Computed values

At the HSEsol level, wurtsalt N$_2$ZnZr [P3m1] (+3% biaxial strain in the (0001) plane) shows a calculated band gap of 3.15 eV. At the HSE level, C$_2$CrMoTiV [P4mm] shows a calculated band gap of 0.00 eV. At the DFT-LDA level, CdNiPbPt [F$\bar{4}$3m] shows a bulk modulus of 146 GPa. At the B3LYP level, Rb2HgGeSe4 [I-4] shows a calculated band gap of 2.18 eV. According to r²SCAN, LuO$_4$W [P2/c] (+0.8% biaxial strain in the (010) plane) has a density of states within about 0.4 eV of the Fermi level of 0.400 states/eV per atom, an energy relative to the unstrained cell of 1.393 meV/atom and a mean in-plane stress, positive in tension of 2.313 GPa. According to r²SCAN, Nb$_5$Zn [P$\bar{6}$2m] has a resistivity times mean free path, ρλ (along c) of 8.964 10⁻¹⁶ Ω m². At the r²SCAN level, SSeSr$_2$ [P4/mmm] (-0.75% biaxial strain in the (110) plane) shows a volume of 28.9 Å³ per atom. At the r²SCAN level, Nb$_5$Pt [Cmmm] shows a bulk modulus of 199 GPa. At the PBEsol+SOC level, MgScZr [P3m1] shows a density of states within about 0.2 eV of the Fermi level of 1.147 states/eV per atom. According to r2SCAN+D4, mercury telluride (HgTe) [P3$_2$21] (+2.4% shear strain between [11-20] and [0001]) has a calculated smallest direct gap of 0.960 eV. As measured, unstrained HgTe (F-43m) has a band gap of 0.0 eV (300 K). At the PET-OMat-S (machine-learned potential) level, AgSnY$_2$ [Fm$\bar{3}$m] shows a lowest optical phonon at the zone centre (negative if imaginary) of 71.87 cm⁻¹. At the r2SCAN+SOC level, Ag2Cu2Al5In3 [Fmm2] shows a volume of 19.0 Å³ per atom. At the GGA-PBEsol level, CaCd2ZnS4 [R3m] (on the lattice of CaCd2ZnSe4) (remark: without LO-TO splitting) shows a highest zone-center phonon of 287 cm⁻¹. At the r²SCAN level, barium trisulfide (BaS$_3$) [Aea2] (+2.4% uniaxial strain along [010]) shows a lowest optical phonon at the zone centre (negative if imaginary) of 46.12 cm⁻¹, a mean electronic relative permittivity of 4.517 and a long-wavelength refractive index (mean over directions) of 2.125. At the r2SCAN+SOC level, θ-tantalum nitride [P$\bar{6}$m2] (-1.5% biaxial strain in the (10-10) plane) shows a density of states within about 0.2 eV of the Fermi level of 0.021 states/eV per atom, an energy relative to the unstrained cell of 13.01 meV/atom and a mean in-plane stress, positive in tension of -13.30 GPa. At the TPSS level, Al$_3$As$_3$GaSb [R3m] shows a hole mass (harmonic mean over directions) of 0.188 m_e. According to PET-OMAD-S (machine-learned potential), Ca$_2$RhSi [Amm2] (remark: without LO-TO splitting) has a highest zone-center phonon of 376 cm⁻¹. At the r²SCAN level, AsB$_3$PSb [Cm] shows a volume of 14.3 Å³ per atom. According to AM05, Cu$_3$W [Pm$\bar{3}$m] has a density of states within about 0.2 eV of the Fermi level of 1.732 states/eV per atom, a mean Fermi velocity of 1.912 10⁵ m/s, a spin polarisation near the Fermi level of -10.57 % and a largest spin moment on one atom of 0.261 μB. At the HSE06+D3 level, α-krypton difluoride (at 2 GPa) shows a change in volume of -13.39 %. At the HISS level, Hf$_2$Rh$_3$Ti [P4/mmm] shows a density of states within about 0.2 eV of the Fermi level of 0.634 states/eV per atom. At the GFN1-xTB (tight binding) level, HgPb$_3$Se$_2$Te$_2$ [R$\bar{3}$m] shows a bulk modulus of 86 GPa. According to PET-OMat-S (machine-learned potential), CuGa$_2$Ni$_2$RuTa$_2$ [C222] has a formation energy of -0.24 eV per atom. According to vdW-DF-C09, LuC$_3$O$_6$H$_3$ [R3m] has a formation energy of -1.52 eV per atom.